Computed values

Within r2SCAN ΔSCF on HSE06 geometries, a Hf atom (bonded to 7 O at 1.96 to 2.43 Å; 1.9 Å from the defect's centre; 4.8 Å into the amorphous HfO2 from the interface) at an O vacancy (charge +2; 3.7 Å into the amorphous HfO2 from the interface) in a stack of a-HfO<sub>2</sub>/a-InGaZn<sub>4</sub>O<sub>7</sub> stack (remark: atoms' shifts narrowly missed their lab check; one small model of the interface; includes a wider rearrangement of the stack; atoms move off their sites; the defect has rebonded away from its first site; the frozen core made Hf's shifts 21% too large in test molecules) is found to have a Hf 4f core-level shift with respect to the mean binding energy in the interior of a-HfO<sub>2</sub> without the defect of 0.56 eV.
O trapped at a vacancy of Ti in Ti2AlN (space group P63/mmc) (O next to 3 Al and 1 Ti) was studied in r2SCAN, where its q<sub>Bader</sub>(O) equals -1.76 e and its O Bader volume equals 13.6 Å^3.
dissociation of adsorbed CH<sub>2</sub>CHCH into CHCHCH* and H* on Si-terminated Mo<sub>5</sub>Si<sub>3</sub>(110) was studied in rev-vdW-DF2 (remark: not checked against measurements), where its reaction energy with each species adsorbed separately equals -0.18 eV.
Within r2SCAN on PBEsol geometries, Ag-site Ti impurity at the edge dislocation (b = 1/2⟨110⟩) in Ag (space group Fm-3m) (slip vector 1/2⟨110⟩ on (111), line sense along ⟨112⟩, one defect per 9.9 Å of dislocation length) (remark: this method missed its lab check; relaxed with another moment than this method's; only the best place tried, as it's hardly bound or is repelled) is found to have an E<sub>b</sub> to the dislocation, positive if attractive of -0.02 eV.
the cleavage of the Si–O bond by aqueous HF<sub>2</sub>⁻ in the Si(OSiH<sub>3</sub>)(OH)<sub>2</sub>-OSiH<sub>3</sub> cluster model of SiO<sub>2</sub> (with 4 extra explicit water molecules and 1 M etchant, via an associative route other than the lowest route identified) was studied in LC-ωPBE-D3(BJ)/SMD//B3LYP-D4 (remark: this method missed its lab check), where its ΔG‡(25 °C, largest rise from reactants or any earlier minimum) equals 61.1 kJ mol⁻¹.
atomic Si adsorbed on Si-terminated Mo3Si(110) precovered with 5.9 O per nm² (1.35 nm² cell) was studied in RPBE//rev-vdW-DF2 (remark: the same calculation in rev-vdW-DF2 missed its lab check on clean surfaces), where its formation energy (reference species: SiH<sub>4</sub>(g), H<sub>2</sub>(g)) equals 0.00 eV and its adsorption energy difference from the bare surface (positive if weaker) equals 0.29 eV.
Be on Zr's site in PbZrO3 (space group Pbam) was studied in r2SCAN, where its Bader charge on Be for defect charge state q = 0 equals 1.76 e and its Bader charge on Be for defect charge state q = -2 equals 1.76 e.
Within RPBE, unsaturated Si bond on an Si atom bonded to one Ge, one O and one Si near the interface of HfO<sub>2</sub>/SiO<sub>2</sub> on Si<sub>0.75</sub>Ge<sub>0.25</sub>(001) with the in-plane lattice constant of Si (0.6 Å into the Si0.75Ge0.25 from interface 1, the upper (001) face of Si0.75Ge0.25 against SiO2, total charge 0, reaction: Si-H + H2S → Si-SH + H2) (remark: one path at one site in one model; an end point may not be fully relaxed; not checked against measurements) is found to have an E(TS) w.r.t. isolated passivated site (q = 0) + gas-phase H<sub>2</sub>S of 3.41 eV.
N on O's site next to Ti on Hf's site in HfO2 (space group Pca21) (charge 0, spin 1/2, on the O site with 3 Hf at a mean 2.10 Å, about C1 symmetry, nucleus: N with 1 Ti at 1.94 Å and 2 Hf at 2.26 Å, part of the defect and with the most spin) was studied in DD-PBE0 on HSE06 geometries (remark: this charge is never the stable one; the electron may be partly the host's own), where its isotropic hyperfine parameter A<sub>iso</sub> of ¹⁴N equals 20.1 MHz, its dipolar hyperfine coupling T of ¹⁴N (A∥ = A<sub>iso</sub> + 2T) equals 36.6 MHz, its ¹⁴N NQCC equals 5.50 MHz and its net spin within the atom's Voronoi cell equals 0.836 electrons.
polar orthorhombic (Pca21) HfO2 with Si on 3.12% of the cation sites and Ce on 3.12% of the cation sites (stress-free, one quasi-random Hf30SiCeO64 cell) was studied in HSE06 on r2SCAN+rVV10 geometries (remark: not checked against measurements), where its computed energy band gap (counting any defect levels) equals 3.97 eV.
Within transition-state theory on rev-vdW-DF2//r2SCAN+rVV10, the etch step (*N)2(*NH)Si(OH) + HF(g) + NH3(g) → (*N)2(*NH)SiF + H2O(g) + NH3(g) (HF replacing OH, with NH3 as the proton's relay) on β-Si<sub>3</sub>N<sub>4</sub>(0001) with OH and NH coverages of 6.0 and 6.0 nm⁻² (1.50 nm² supercell) (remark: r2SCAN+rVV10 missed its lab check on barriers; a higher saddle may lie on the way; a lower path may exist; a proton is already shared or passed in the adsorbed state; the saddle covers only a later part of the step; the surface is metastable, as it has a lower form) is found to have a common logarithm of the rate coefficient in s⁻¹ for crossing the barrier from the adsorbed state at 25 °C of -11.5, a common logarithm of the rate coefficient in s⁻¹ for crossing the barrier from the adsorbed state at 250 °C of -1.1 and a common logarithm of the rate coefficient in s⁻¹ for crossing the barrier from the adsorbed state at 600 °C of 4.5.
Within B2GP-PLYP-D3(BJ)//ωB97X-D3(BJ), the gas-phase dissociative ionization e⁻ + Cr(CO)5(SMe2) → Cr(CO)5 + Me2S⁺ + 2 e⁻ (remark: not checked against measurements) is found to have a 0 K thermochemical threshold energy of 10.28 eV.
Within PBEsol with spin-orbit coupling, the NbOI<sub>2</sub> monolayer (NbOI<sub>2</sub> structure type) (-2% strain along the halogen-bridge axis with the chain axis fixed, relaxed starting from the polar phase) (remark: not checked against measurements) is found to have a Γ-point valence band edge referenced to the upper vacuum level of -5.165 eV and an E<sub>CBM</sub>(Γ) − E<sub>vac</sub> (top side) of -4.511 eV.
A Fe dopant on a Hf site (Fe<sub>Hf</sub>) in HfSiO<sub>4</sub> (space group I4<sub>1</sub>/amd) (charge 0, spin 3, about C1 symmetry, nucleus: O with 1 Si at 1.62 Å, 1 Hf at 2.10 Å and 1 Fe at 2.12 Å, 2.12 Å from the atom with the most spin, mean of 2 alike) was studied in PBEsol on HSE06 geometries (remark: the ground state is unsure; not a gapped ground state in this method), where its ¹⁷O isotropic hyperfine coupling constant equals -8.06 MHz, its anisotropic ¹⁷O hyperfine coupling constant b (A∥ = a + 2b) equals -3.13 MHz, its oxygen-17 quadrupole coupling constant (QCC) equals 2.70 MHz and its net spin within the atom's Voronoi cell equals 0.122 electrons.
Within r2SCAN+rVV10, the band of the antisymmetric N-C stretch of CH3 bonded to N (mixed with the rock of CH3 bonded to N; one mode per cell) at the reacting site before the step NMe2* → NMe* + CH3* (earlier: NMe2 is adsorbed alone) on bare Ru(0001) (1.0 nm² cell) (remark: such values missed their lab check in r2SCAN+rVV10) is found to have a vibrational frequency in the harmonic approximation of 1133 cm⁻¹.
Ir(C2H4)2Cp adsorbed on Ir(211) precovered with 7.7 NH per nm² (1.82 nm² cell) was studied in r2SCAN+rVV10//rev-vdW-DF2 (remark: the same calculation in rev-vdW-DF2 missed its lab check on clean surfaces), where its formation energy (against Ir(C2H4)2Cp(g)) equals -1.78 eV and its adsorption energy difference from the bare surface (positive if weaker) equals 3.85 eV.